PBEsol on HSE06 geometries run on B4 zinc monoxide, Ag replacing Zn, charge +1, spin 1, about Cs symmetry, nucleus: Ag with 4 O at 2.08 to 2.13 Å, part of the defect and with the most spin (remark: transition-metal guests' couplings missed their lab check; the orbital term is left out, and may be large) finished: isotropic ¹⁰⁷Ag hf constant = 27.9 MHz, axial component b of the ¹⁰⁷Ag hyperfine tensor (A∥ = A_iso + 2b) = -2.95 MHz